Calculated properties

[r2SCAN+rVV10] bare amorphous InGaZnO4 substrate, Cl atom (bonded to Hf, and to Ga of the surface) of intact adsorbed HfCl4, adsorption density 0.86 nm⁻² (remark: one small patch, and a learned potential made the glass): bond length Cl-Hf = 2.44 Å, bond length Cl-Ga (to the surface) = 2.58 Å, height above the adsorbate-free surface's top heavy atom = 0.4 Å
[r2SCAN+rVV10] GaAs(110) (clean surface), Cl atom (bonded to Hf, and to Ga of the surface; one of 2 alike) of intact adsorbed HfCl4, adsorption density 0.74 nm⁻²: bond length Cl-Hf = 2.44 Å, bond length Cl-Ga (to the surface) = 2.60 Å, height above the adsorbate-free surface's top heavy atom = 1.5 Å
[r2SCAN+rVV10] TiN(111) slab capped by a complete O plane in place of the next N plane, with one O–H bond per three capping O atoms, Cl atom (in Cl3Hf; bonded to Hf; one of 3 alike) of the adsorbed product of the step O-H* + HfCl4 → O-HfCl3* + HCl, adsorption density 1.08 nm⁻² (remark: an idealized termination; the product may have lower forms): bond length Cl-Hf = 2.34 Å, height above the adsorbate-free surface's top heavy atom = 2.7 Å
[r2SCAN+rVV10] amorphous SiO2 surface at a coverage of 4.1 OH per nm², Cl atom (in Cl3Hf; bonded to Hf; one of 3 alike) of the adsorbed product of the step O-H* + HfCl4 → O-HfCl3* + HCl, adsorption density 0.69 nm⁻² (remark: one small patch, and a learned potential made the glass; the surface is metastable, as it has a lower form; the product may have lower forms): bond length Cl-Hf = 2.30 Å, height above the adsorbate-free surface's top heavy atom = 2.8 Å
[r2SCAN+rVV10] hydroxylated monoclinic HfO2(-111), with 2.3 terminal OH and 2.3 bridging OH per nm², Cl atom (bonded to Hf of the surface) of reacted SOCl2 (split into ClOS (on Hf and O) and Cl (on Hf)), coverage 0.76 per nm² (remark: other products may be lower): bond length Cl-Hf (to the surface) = 2.51 Å, height above the adsorbate-free surface's top heavy atom = 0.9 Å
[r2SCAN+rVV10] Cu(111) (clean surface), Cl atom (in Cl3Hf; bonded to Hf; one of 3 alike) of the adsorbed product of the step HfCl4 → HfCl3* + Cl*, adsorption density 1.14 nm⁻² (remark: the product may have lower forms): bond length Cl-Hf = 2.33 Å, height above the adsorbate-free surface's top heavy atom = 3.1 Å
[r2SCAN+rVV10] bare (010) surface of NiSi (space group Pnma, b < a and b < c), Cl atom (bonded to Hf, and to Si of the surface) of intact adsorbed HfCl4, adsorption density 0.89 nm⁻² (remark: the thin slab distorts; the surface is metastable, as it has a lower form): bond length Cl-Hf = 2.61 Å, bond length Cl-Si (to the surface) = 2.25 Å, height above the adsorbate-free surface's top heavy atom = 2.0 Å
[r2SCAN+rVV10] half-monolayer (2×1) phase of O in triply coordinated sites on Mo(110), Cl atom (bonded to Hf; one of 2 alike) of intact adsorbed HfCl4, adsorption density 0.89 nm⁻² (remark: at best metastable, as a reacted form is lower): bond length Cl-Hf = 2.33 Å, height above the adsorbate-free surface's top heavy atom = 3.2 Å